compound, system, functional, IAO net charge q(Au) [e], IAO group charge averaged over the water ligands [e], IAO partial charge of the most positively charged hydrogen atom [e]
[Au(H2O)4]³⁺(aq), "square-planar coordination, spin singlet", ωB97M-V/SMD//B3LYP-D4 with no outer waters, 1.64, 0.34, 0.486